{"compound": "anhydrous magnesium perchlorate(011) slab", "space_group": "P21/c", "system": "outermost layer O, subsurface a half-occupied layer of O, Cl and 2 O, from the bulk band edges", "method": "HSE06", "E_vac − E_VBM [eV]": 10.58}
{"compound": "Cd3O2S", "space_group": "Cc", "system": "H_i", "method": "DD-RSH-CAM", "(+1/0) defect level above the top of the valence band [eV]": 1.56, "(+1/0) defect level below the bottom of the conduction band [eV]": 0.01}
{"compound": "c-elemental silicon", "system": "Si_i–S_Si complex", "method": "HSE06", "remark": "S_Si–Si_i(0) has rearranged away from the named sites; shallow levels aren't counted", "sole stable charge state q [e]": 0}
{"compound": "AlAs", "system": "Ni migration by the interstitial mechanism, zinc-blende, charge 0", "method": "RPA+ on r²SCAN's orbitals", "activation energy for 3D migration [eV]": 0.57}
{"compound": "MoTe2", "space_group": "P21/m", "system": "dilute Mg solute", "method": "r²SCAN+rVV10", "remark": "it replaces Mo; with a chemical potential of -0.87 eV for the replaced atom", "solution energy relative to the elemental solute [eV]": -0.06}
{"compound": "BaCaZnP2", "space_group": "Cmc21", "system": "Li_Zn", "method": "HSE06", "(0/−1) defect level above the top of the valence band [eV]": 0.03, "(0/−1) defect level below the bottom of the conduction band [eV]": 1.17}
{"compound": "Pr4NS3Cl3(11-20) slab", "space_group": "P63mc", "system": "outermost layer Cl (out of PrSCl), subsurface PrS (out of PrSCl) and Pr2NSCl", "method": "r²SCAN", "remark": "4f levels left out", "isotropic surface stress f (tensile positive) [N/m]": 0.2}
{"compound": "ScHfGe2(001) slab", "space_group": "Amm2", "system": "outermost layer Ge, subsurface Hf", "method": "r²SCAN", "E_vac − E_F [eV]": 4.45}
{"compound": "Na8GeAs4", "space_group": "Fd-3m", "system": "As_i, defect formation energy minimized over growth conditions", "method": "r²SCAN with HSE06 band edges", "formation energy for E_F in the middle of the band gap [eV]": 0.90}
{"compound": "Bi2S6O21(10-1) slab", "space_group": "P-1", "system": "outermost layer O, subsurface O (out of S2O2), O, O, S2O (out of S2O2) and 2 O", "method": "r²SCAN", "specific surface energy [J/m²]": 0.27}
{"compound": "barite-type barium selenate(210) slab", "system": "outermost layer O, subsurface O and 2 O", "method": "r²SCAN", "Δz of surface O (positive away from the slab center) [Å]": 0.14}
{"compound": "L12 MnPt3(100) slab", "system": "outermost layer MnPt, subsurface 2 Pt", "method": "r²SCAN", "E_vac − E_F [eV]": 4.84}
{"compound": "CaCu2GaF8(110) slab", "space_group": "C2/m", "system": "outermost layer Cu, subsurface F", "method": "r²SCAN", "Δz of surface Cu (positive away from the slab center) [Å]": -0.85}
{"compound": "C3H9AsN6O4(011) slab", "space_group": "P-1", "system": "outermost layer H, subsurface H2O2", "method": "r²SCAN+rVV10", "Δz of surface H (positive away from the slab center) [Å]": 0.03}
{"compound": "UNi4Sn(110) slab", "space_group": "F-43m", "system": "outermost layer 2 Ni, subsurface UNi2Sn", "method": "r²SCAN", "E_vac − E_F [eV]": 4.43}
{"compound": "cubic ZnIn2S4", "space_group": "Fd-3m", "system": "Ni on Zn's site", "method": "r²SCAN with HSE06 band edges", "PL FWHM (300 K, electron capture, initial charge +1) [eV]": 0.32}
{"compound": "LaPS4", "space_group": "I41/acd", "system": "H_i", "method": "r²SCAN+rVV10 with HSE06 band edges", "remark": "further charges may be stable", "no-phonon line energy for hole trapping by the defect in charge state -1 [eV]": 2.28, "d_FC (hole capture, initial charge state -1) [eV]": 0.89, "average vibrational quantum for hole capture by a center of charge -1 [meV]": 31, "lower bound on the HR factor for hole capture at charge -1": 28.8, "ΔE_b (classical, nonradiative hole capture, q = -1) [eV]": 0.54, "peak emission energy E_em for hole capture at charge -1 (if radiative) [eV]": 1.39}
{"compound": "hafnium titanate", "space_group": "I-4m2", "system": "V_O, Wyckoff 4e, fractional coordinates (0, 0, 0.21), defect formation energy minimized over allowed chemical potentials", "method": "r²SCAN with HSE06 band edges", "remark": "further charges may be stable; By its imaginary polar vibration the perfect crystal would distort at 0 K, and these numbers are for the undistorted form", "defect formation energy at the valence band maximum (q = +2) [eV]": -5.66, "defect formation energy at the valence band maximum (q = +1) [eV]": -2.17}
{"compound": "InP", "system": "S migration by the vacancy mechanism, zinc-blende, on P's site, paired with a vacancy of P, charge 0", "method": "RPA+ on r²SCAN's orbitals", "remark": "r2SCAN's gap at that k-point is only 0.40 eV in one structure, and the RPA is unsure at small gaps; this method missed its lab check", "activation energy for 3D migration [eV]": 2.13}
{"compound": "CuHg2BSe4(102) slab", "space_group": "I-4", "system": "outermost layer Se, subsurface CuHg2BSe and, on the other side, outermost layer 2 Se, subsurface CuHg2BSe", "method": "r²SCAN", "avg. surface energy γ_s [J/m²]": 0.23, "mean direction-averaged surface stress (tensile positive) [N/m]": 0.3}
{"compound": "Zn4Te3Se", "space_group": "P-43m", "system": "Co_Zn", "method": "r²SCAN+rVV10 with HSE06 band edges", "no-phonon line energy for hole trapping by the defect in charge state -1 [eV]": 1.40, "d_FC (hole capture, initial charge state -1) [eV]": 0.15, "average vibrational quantum for hole capture by a center of charge -1 [meV]": 18, "lower bound on the HR factor for hole capture at charge -1": 8.3, "ΔE_b (classical, nonradiative hole capture, q = -1) [eV]": 2.63, "peak emission energy E_em for hole capture at charge -1 (if radiative) [eV]": 1.26}
{"compound": "Mg3ZnO4(110) slab", "space_group": "P-43m", "system": "outermost layer Mg2O2, subsurface MgZnO2 and, on the other side, outermost layer MgZnO2, subsurface Mg2O2", "method": "r²SCAN", "avg. surface energy γ_s [J/m²]": 1.43, "filled surface-state level above E_v [eV]": 0.53, "mean direction-averaged surface stress (tensile positive) [N/m]": -0.7}
{"compound": "YGG", "space_group": "Ia-3d", "system": "Mg_Y", "method": "r²SCAN with HSE06 band edges", "remark": "further charges may be stable", "unpaired electron count at charge 0": 1, "unpaired electron count at charge -1": 0.00}
{"compound": "MgCd4Te5", "space_group": "I-4m2", "system": "self-trapped electron polaron", "method": "r²SCAN+rVV10", "remark": "no self-trapped carrier was found", "energy gain upon self-trapping [eV]": 0.00}